DFT results

In-Ga-Zn oxide (amorphous, 5:1:6 metal atomic ratio), O atom (bonded to 1 In, 1 Ga and 2 Zn; 3.18 Å from the defect) at interstitial H (charge -1; as H on metal; nearest metals Zn at 1.7 Å, Zn at 1.7 Å, Zn at 1.8 Å, In at 2.9 Å and Zn at 3.3 Å) by r2SCAN meta-GGA (remark: such values missed their lab check; a learned potential made the glass; usually not the lowest form at this charge; includes a lasting rearrangement of the glass) → NQCC C_Q for ¹⁷O -1.94 MHz, η (EFG) 0.51
amorphous gallium zinc oxide with an atomic Ga:Zn ratio of 5:1, O atom (bonded to 3 Ga; 3.86 Å from the defect) at interstitial H (charge -1; as H on metal; nearest metals Zn at 1.7 Å, Ga at 1.7 Å, Zn at 3.1 Å, Ga at 3.2 Å and Zn at 3.2 Å) by LAK on r2SCAN geometries (remark: such values missed their lab check; a learned potential made the glass; usually not the lowest form at this charge; includes a lasting rearrangement of the glass) → NQCC C_Q for ¹⁷O 2.76 MHz
amorphous gallium zinc oxide with an atomic Ga:Zn ratio of 1:1, O atom (bonded to 3 Ga; 3.54 Å from the defect) at interstitial H (charge -1; as a hydroxyl; nearest metals Ga at 2.4 Å, Zn at 2.4 Å, Ga at 2.7 Å, Ga at 2.8 Å and Ga at 2.8 Å) by LAK on r2SCAN geometries (remark: such values missed their lab check; a learned potential made the glass; metals trap two of the electrons, and in HSE06 such forms are almost never as stable as charge +1; includes a lasting rearrangement of the glass) → NQCC C_Q for ¹⁷O 3.93 MHz
In-Ga-Zn oxide (amorphous, 3:1:2 metal atomic ratio), O atom (bonded to 2 In, 1 Ga and 1 Zn at 1.84 to 2.36 Å), sample 2, generated by quenching, no defect introduced by HSE06 on r2SCAN geometries (remark: such values missed their lab check; a learned potential made the glass) → NQCC C_Q for ¹⁷O 3.40 MHz
In-Ga-Zn oxide (amorphous, 1:3:2 metal atomic ratio), O atom (bonded to 1 In, 1 Ga and 1 Zn; 2.87 Å from the defect) at an O vacancy holding one H (charge -1; as H on metal; the missing O was bonded to 2 In, 1 Ga and 1 Zn; nearest metals In at 2.0 Å, In at 2.2 Å, Ga at 2.2 Å, Zn at 2.3 Å and Ga at 3.5 Å) by r2SCAN meta-GGA (remark: such values missed their lab check; a learned potential made the glass; metals trap two of the electrons, and in HSE06 such forms are almost never as stable as charge +1) → NQCC C_Q for ¹⁷O 4.64 MHz, η (EFG) 0.65
amorphous In-Ga oxide (In:Ga = 3:1), O atom (bonded to 2 In and 1 Ga; 3.59 Å from the defect) at interstitial H (charge -1; as H on metal; nearest metals In at 1.8 Å, In at 2.2 Å, In at 2.5 Å, In at 3.0 Å and In at 3.1 Å) by LAK on r2SCAN geometries (remark: such values missed their lab check; a learned potential made the glass; usually not the lowest form at this charge) → NQCC C_Q for ¹⁷O 5.34 MHz
InGaZnO4 (amorphous, low density, 5.53 g/cm³), O atom (bonded to 2 In and 2 Zn; 3.22 Å from the defect) at interstitial H (charge +1; as a hydroxyl; nearest metals Ga at 2.4 Å, In at 2.7 Å, Ga at 2.8 Å, Zn at 2.9 Å and In at 3.5 Å) by HSE06 on r2SCAN geometries (remark: such values missed their lab check; a learned potential made the glass; the sign means little, as η is near 1) → NQCC C_Q for ¹⁷O -2.99 MHz
Ga2O3 in the amorphous phase, O atom (bonded to 3 Ga; 3.87 Å from the defect) at interstitial H (charge +1; as a hydroxyl; nearest metals Ga at 2.4 Å, Ga at 2.5 Å, Ga at 2.6 Å, Ga at 2.7 Å and Ga at 3.2 Å) by LAK on r2SCAN geometries (remark: such values missed their lab check; a learned potential made the glass) → NQCC C_Q for ¹⁷O 4.87 MHz
In-Ga-Zn oxide (amorphous, 1:4:1 metal atomic ratio), O atom (bonded to 3 Ga; 3.44 Å from the defect) at an O vacancy holding one H (charge -1; as H on metal; the missing O was bonded to 3 Ga; nearest metals Ga at 1.8 Å, Ga at 2.2 Å, Ga at 2.4 Å, Ga at 2.8 Å and Zn at 3.2 Å) by r2SCAN meta-GGA (remark: such values missed their lab check; a learned potential made the glass; it may ionize in a larger cell; metals trap two of the electrons, and in HSE06 such forms are almost never as stable as charge +1) → NQCC C_Q for ¹⁷O 4.72 MHz, η (EFG) 0.38
In-Ga-Zn oxide (amorphous, 2:1:1 metal atomic ratio), O atom (bonded to 3 In and 1 Zn; 3.63 Å from the defect) at an O vacancy (charge 0; the missing O was bonded to 4 In; nearest metals In at 1.7 Å, In at 1.9 Å, In at 2.4 Å, In at 2.7 Å and In at 3.6 Å) by HSE06 on r2SCAN geometries (remark: such values missed their lab check; a learned potential made the glass) → NQCC C_Q for ¹⁷O -3.85 MHz
amorphous In-Ga-Zn oxide (In:Ga:Zn = 2:1:3), O atom (bonded to 2 In and 1 Ga; 3.24 Å from the defect) at an O vacancy holding one H (charge -1; as H on metal; the missing O was bonded to 1 In, 2 Ga and 1 Zn; nearest metals Ga at 1.3 Å, In at 1.7 Å, Zn at 2.7 Å, Ga at 3.1 Å and Zn at 3.3 Å) by LAK on r2SCAN geometries (remark: such values missed their lab check; a learned potential made the glass; metals trap two of the electrons, and in HSE06 such forms are almost never as stable as charge +1) → NQCC C_Q for ¹⁷O 4.17 MHz
amorphous gallium zinc oxide with an atomic Ga:Zn ratio of 2:1, O atom (bonded to 3 Zn; 3.16 Å from the defect) at interstitial H (charge -1; as H on metal; nearest metals Zn at 1.6 Å, Zn at 1.7 Å, Zn at 2.4 Å, Zn at 2.8 Å and Ga at 3.5 Å) by HSE06 on r2SCAN geometries (remark: such values missed their lab check; a learned potential made the glass; usually not the lowest form at this charge; includes a lasting rearrangement of the glass) → NQCC C_Q for ¹⁷O 4.77 MHz
In-Ga-Zn oxide (amorphous, 1:2:1 metal atomic ratio), O atom (bonded to 3 Ga; 3.96 Å from the defect) at interstitial H (charge +1; as a hydroxyl; nearest metals In at 2.7 Å, Ga at 2.9 Å, In at 2.9 Å, Ga at 3.2 Å and Ga at 3.3 Å) by r2SCAN meta-GGA (remark: such values missed their lab check; a learned potential made the glass; includes a lasting rearrangement of the glass) → NQCC C_Q for ¹⁷O 5.11 MHz, η (EFG) 0.71
In-Ga-Zn oxide (amorphous, 5:1:3 metal atomic ratio), O atom (bonded to 2 In and 1 Zn at 1.98 to 2.11 Å), sample 1, generated by quenching, no defect introduced by r2SCAN with semicore states (remark: such values missed their lab check; a learned potential made the glass) → NQCC C_Q for ¹⁷O 5.44 MHz
amorphous In-Zn oxide (In:Zn = 1:3), O atom (bonded to 2 In and 2 Zn; 3.40 Å from the defect) at an O vacancy (charge 0; the missing O was bonded to 1 In and 3 Zn; nearest metals Zn at 1.4 Å, Zn at 1.8 Å, In at 2.0 Å, Zn at 2.5 Å and Zn at 3.1 Å) by r2SCAN meta-GGA (remark: such values missed their lab check; a learned potential made the glass; the structure isn't a minimum in HSE06) → NQCC C_Q for ¹⁷O -1.83 MHz, η (EFG) 0.89
amorphous In-Ga-Zn oxide (In:Ga:Zn = 2:2:1), O atom (bonded to 3 In and 1 Ga; to 2 In and 1 Ga without the defect; 2.92 Å from the defect) at interstitial H (charge -1; as a hydroxyl; nearest metals In at 2.6 Å, In at 2.6 Å, In at 2.7 Å, Ga at 2.8 Å and In at 2.8 Å) by HSE06 on r2SCAN geometries (remark: such values missed their lab check; a learned potential made the glass; it may ionize in a larger cell; metals trap two of the electrons, and in HSE06 such forms are almost never as stable as charge +1) → NQCC C_Q for ¹⁷O -3.03 MHz
amorphous indium gallium oxide with an atomic In:Ga ratio of 1:1, O atom (bonded to 1 In and 2 Ga; 2.64 Å from the defect) at an O vacancy holding two H (charge 0; as two H on metals; the missing O was bonded to 1 In and 2 Ga; nearest metals Ga at 1.9 Å, Ga at 2.0 Å, In at 2.2 Å, In at 3.5 Å and Ga at 3.7 Å) by r2SCAN meta-GGA (remark: such values missed their lab check; a learned potential made the glass) → NQCC C_Q for ¹⁷O 4.22 MHz, η (EFG) 0.20
amorphous indium zinc oxide with an atomic In:Zn ratio of 1:2, O atom (bonded to 1 In and 3 Zn; 3.21 Å from the defect) at an O vacancy holding one H (charge -1; as H on metal; the missing O was bonded to 1 In and 2 Zn; nearest metals Zn at 1.8 Å, Zn at 2.0 Å, In at 2.2 Å, In at 3.2 Å and Zn at 3.3 Å) by LAK on r2SCAN geometries (remark: such values missed their lab check; a learned potential made the glass; it may ionize in a larger cell; metals trap two of the electrons, and in HSE06 such forms are almost never as stable as charge +1) → NQCC C_Q for ¹⁷O -2.40 MHz
amorphous indium zinc oxide with an atomic In:Zn ratio of 1:5, O atom (bonded to 2 In and 2 Zn at 1.96 to 2.30 Å), sample 2, generated by quenching, no defect introduced by r2SCAN meta-GGA (remark: such values missed their lab check; a learned potential made the glass) → NQCC C_Q for ¹⁷O 1.68 MHz, η (EFG) 0.40
In-Ga-Zn oxide (amorphous, 10:1:1 metal atomic ratio), O atom (bonded to 3 In; 2.76 Å from the defect) at interstitial H (charge -1; as a hydroxyl; nearest metals In at 2.4 Å, In at 2.5 Å, In at 2.6 Å, In at 2.7 Å and In at 2.9 Å) by LAK on r2SCAN geometries (remark: such values missed their lab check; a learned potential made the glass; the structure isn't a minimum in HSE06; it may ionize in a larger cell; metals trap two of the electrons, and in HSE06 such forms are almost never as stable as charge +1; includes a lasting rearrangement of the glass) → NQCC C_Q for ¹⁷O 5.21 MHz
In-Ga-Zn oxide (amorphous, 2:1:2 metal atomic ratio), O atom (neighbours Zn at 1.98 Å (which has 4 O), Zn at 2.03 Å (5 O), In at 2.15 Å (6 O), In at 2.23 Å (5 O); 2.99 Å from the defect) at interstitial H (charge -1; as H on metal; nearest metals Zn at 1.8 Å, In at 1.8 Å, Zn at 3.0 Å, Ga at 3.0 Å and In at 3.0 Å) by LAK on r2SCAN geometries (remark: such values missed their lab check; a learned potential made the glass; usually not the lowest form at this charge; includes a lasting rearrangement of the glass) → NQCC C_Q for ¹⁷O 1.97 MHz, η (EFG) 0.74
amorphous In-Ga-Zn oxide (In:Ga:Zn = 4:2:3), O atom (bonded to 1 In, 1 Ga and 2 Zn; 3.84 Å from the defect) at interstitial H (charge -1; as a hydroxyl; nearest metals Zn at 2.4 Å, Ga at 2.5 Å, Zn at 3.0 Å, In at 3.2 Å and Ga at 3.3 Å) by r2SCAN meta-GGA (remark: such values missed their lab check; a learned potential made the glass; it may ionize in a larger cell; metals trap two of the electrons, and in HSE06 such forms are almost never as stable as charge +1; includes a lasting rearrangement of the glass) → NQCC C_Q for ¹⁷O 1.72 MHz, η (EFG) 0.28
In2O3 in the amorphous phase, O atom (bonded to 3 In; 3.03 Å from the defect) at an O vacancy holding one H (charge +1; as H on metal; the missing O was bonded to 3 In; nearest metals In at 2.3 Å, In at 2.7 Å, In at 2.8 Å, In at 2.8 Å and In at 3.6 Å) by LAK on r2SCAN geometries (remark: such values missed their lab check; a learned potential made the glass) → NQCC C_Q for ¹⁷O 4.88 MHz
amorphous In-Ga-Zn oxide (In:Ga:Zn = 3:1:1), O atom (bonded to 1 In, 2 Ga and 1 Zn; 3.40 Å from the defect) at an O vacancy holding one H (charge +1; as H on metal; the missing O was bonded to 2 In and 1 Zn; nearest metals In at 1.8 Å, Zn at 1.9 Å, In at 2.1 Å, In at 3.3 Å and Zn at 3.4 Å) by r2SCAN meta-GGA (remark: such values missed their lab check; a learned potential made the glass; includes a lasting rearrangement of the glass) → NQCC C_Q for ¹⁷O -2.22 MHz, η (EFG) 0.44